First-principles data

bare monoclinic HfO2(-111), Ta atom (in F4Ta; bonded to 4 F, and to 3 O of the surface) of reacted TaF5 (split into F4Ta (on Hf and O) and F (on Hf)), coverage 0.76 per nm²
functional: r2SCAN+rVV10
remark: other products may be lower
minimum Ta–F bond length: 1.85 angstrom
max. Ta-F bond distance: 2.13 angstrom
smallest r(Ta–O) to a substrate atom: 1.91 angstrom
Ta-O bond length to surface (max): 2.54 angstrom
z − z(top heavy atom of the adsorbate-free surface): 1.1 angstrom